At the PBEsol level, Sc₂HfB₆ (No. 191) shows a volume of 10 Å³ per atom.

At the LDA level, SnHgSe₂ (No. 160) shows a volume of 28 Å³ per atom.

At the MEAM (force field) level, VNi (No. 129) shows a volume of 13 Å³ per atom.

At the PBEsol level, Ga3As2N (Cmc21) shows a volume of 18 Å³ per atom.

At the PET-OMAD-S (machine-learned potential) level, Hg₃SSe₂ (No. 36) shows a volume of 28 Å³ per atom.

According to PBEsol, Co₃Cu (No. 187) has a volume of 11 Å³ per atom.

At the HSE06 level, ordered Ba₀.₅Sr₁.₅MgSi₂O₇ (No. 8) shows a volume of 14 Å³ per atom.

At the r²SCAN level, BaTaIr (No. 129) shows a volume of 28 Å³ per atom.

According to r²SCAN, ScAlTa₂O₈ (No. 65) has a volume of 11 Å³ per atom.

According to SevenNet-l3i5 (machine-learned potential), AuCu4Mg2Zn2 (Imm2) has a volume of 14 Å³ per atom.

According to PBEsol, Rb₂BaCd₂S₄ (No. 12) has a volume of 30 Å³ per atom.

According to PBEsol, Ca3Cu3AsPSb (P-62c) has a volume of 19 Å³ per atom.